Calculated properties

titanium trialuminide [I4/mmm, tetragonal], (101) face, outer planes as cut: Ti/Al/Al/Al at depths of 0.0/0.9/1.8/2.6 Å, axes: 3.8 × 3.8 × 8.6 Å by RPBE//rev-vdW-DF2 (remark: not checked against measurements) → surface energy (at mid-range chemical potentials) 2.45 J/m²
nickel disilicide, [11-2]-oriented open step edge on the (111) face, unreconstructed fluorite lattice, single-height step modelled by a stepped (132) surface, terraces 7.6 Å across capped by a whole Si-Ni-Si triple layer, third most favourable edge in PBEsol with chemical potentials halfway between their limits, 4-coordinate Ni as the most undercoordinated atom, 1 Si atom missing per repeat compared with the bulk and terraces by LDA on rescaled PBEsol geometries (remark: rough, as it depends on the slab's thickness; such dipoles came out smaller than the few measured ones) → step dipole moment per period (positive if it lowers the work function) -0.080 D
the gas-phase reaction TiCl3(NHEt) → TiCl3 + NHEt by a collision-limit estimate on ωB97M-V//PBE0-D3(BJ) (remark: not checked against measurements; unsure, as CCSD(T) disagrees) → log10 of an upper bound on the high-pressure rate constant in s⁻¹ (200 °C) -14.0, log10 of an upper bound on the high-pressure rate constant in s⁻¹ (300 °C) -8.3, log10 of an upper bound on the high-pressure rate constant in s⁻¹ (400 °C) -4.2
isolated N⁰–Os⁰ atom pair, lowest electronic state found, relative to the separated-atom limit by scalar-relativistic Hartree-Fock (remark: not checked against measurements; lacks spin-orbit coupling, which matters here) → interaction energy (0.8 Å apart) 136.6 eV, interaction energy (0.9 Å apart) 76.32 eV, interaction energy (1 Å apart) 42.37 eV, interaction energy (1.1 Å apart) 22.91 eV, interaction energy (1.2 Å apart) 11.74 eV, interaction energy (1.3 Å apart) 5.513 eV
LaAu [Pnma], r2SCAN structure, axes b < c < a by r2SCAN + Boltzmann transport with a constant mean free path (remark: not checked against measurements) → transverse orbital magnetoresistance Δρ/ρ (averaged over three axes, with field times mean free path at 100 T nm) 4.6 %, transverse orbital magnetoresistance Δρ/ρ (averaged over three axes, with field times mean free path at 1000 T nm) 110 %, longitudinal orbital magnetoresistance Δρ/ρ (averaged over three axes, with field times mean free path at 100 T nm) 2.0 %, longitudinal orbital magnetoresistance Δρ/ρ (averaged over three axes, with field times mean free path at 1000 T nm) 29 %
reaction Ru(CH2CHCHCH2)(PhEt)* + O* → Ru(cyclo[C(CH2CH2)CHCHCHCHCH])(CH2CHCHCH2)* + OH* on Ru(10-15), PhEt: ethylbenzene by optB88-vdW//rev-vdW-DF2 (remark: the same calculation in rev-vdW-DF2 missed its lab check; only an estimate, as no saddle converged; further bonds break past the saddle) → activation barrier from the separately adsorbed reactants 1.86 eV
SiMe4 adsorbed on Si(100)-(2×1), with one H on each dimer atom, adsorbed without dissociation, 0.85/nm² by rev-vdW-DF2//r2SCAN+rVV10 (remark: not checked against measurements) → adsorption energy (negative if bound) -0.29 eV
clean Ru(0001) vs. β-Si3N4(0001) (6.0 OH/nm², 6.0 NH/nm²), initial uptake of bis(cyclopentadienyl)ruthenium with no inhibitor, p_precursor = 10 Pa by transition-state theory on r2SCAN+rVV10 (no better than guessing on published processes) (remark: this method missed its lab check on sticking probabilities; first steps on ideal surfaces, not a film's selectivity; the slab has a lower form; this approach missed its lab check on selectivity; uptake on Ru(0001) may be too high) → log10 of the uptake rate on Ru(0001) over that on hydroxylated Si3N4 (150 °C) 23.7, log10 of the uptake rate on Ru(0001) over that on hydroxylated Si3N4 (250 °C) 18.9, log10 of the uptake rate on Ru(0001) over that on hydroxylated Si3N4 (350 °C) 15.7
a free-standing (111) film of 5 cation layers cut from brookite (Pbca) TiO2, indexed on a 9.2 × 5.4 × 5.1 Å cell, bare by r2SCAN+rVV10 (remark: not checked against measurements) → mean bond length of O bound to 2 cations (at the surface) 1.83 Å, mean Bader charge of O bound to 2 cations (at the surface) -1.06 e, mean bond length of O bound to 3 cations (at the surface) 1.97 Å, mean Bader charge of O bound to 3 cations (at the surface) -1.19 e
OH-terminated m-HfO2(-111) (terminal OH: 2.3 nm⁻², bridging OH: 2.3 nm⁻²), adsorbed product of the step O-H* + MoO2Cl2 → O-MoO2Cl* + HCl, adsorbate coverage of 0.76 per nm² by r2SCAN on r2SCAN+rVV10 geometries (remark: the product may have lower forms) → shift of the vacuum level by the adsorbate (relative to the adsorbate-free surface) 0.30 eV
InNi3N [Pm-3m, cubic], r2SCAN-relaxed structure by PBEsol → mean Fermi velocity 3.45 ×10⁵ m/s
gaseous Hf(iPr)Cl3, name: trichloro(isopropyl)hafnium by r2SCAN-D4//ωB97X-D3(BJ) (remark: not checked against measurements) → vertical ionization energy 9.09 eV, adiabatic ionization energy 8.30 eV, vertical electron affinity 0.28 eV, adiabatic electron affinity 0.75 eV, anion vertical detachment energy 1.83 eV